Q: What does r²SCAN shifted to the HSE06 gap give for Zn₂Ti₃O₈ (R-3m)?
A: The refractive index at 589 nm (across c) is 2.39 and the refractive index at 589 nm (along c) is 2.12.

Task: estimate the r²SCAN shifted to the HSE06 gap + SOC result for Sr₃Pb(CO₃)₄ (R32).
Answer: refractive index at 589 nm (across c) 1.76 and refractive index at 589 nm (along c) 1.59

Task: estimate the r²SCAN+U+rVV10 shifted to the HSE06 gap result for Ti₂IBr₃ (Pmn2₁).
Answer: refractive index at 589 nm (along a) 2.17, refractive index at 589 nm (along b) 2.11 and refractive index at 589 nm (along c) 2.01

Task: estimate the r²SCAN+rVV10 shifted to the HSE06 gap result for Ba₃Ce₂ZrAs₆ (C2/m).
Answer: refractive index at 589 nm (along b) 3.06, refractive index at 589 nm (along a) 3.12 and refractive index at 589 nm (perpendicular to the ab plane) 3.23